Simulation summary

[r²SCAN] Au3Sn6BiSb2 in C2/m (remark: without LO-TO splitting): top zone-centre optical mode = 124 cm-1